compound	space group	functional	remark	net spin moment [Bohr magnetons per atom]
V64RhAl31C32	#187	r2SCAN	-	0.00
L21 Ru2VGe	-	r2SCAN	the magnetic order is undecided	0.25
Ba3Sn2P4	#14	r2SCAN	-	0.00
AlTi2O4	Fd-3m	r2SCAN+U	-	0.00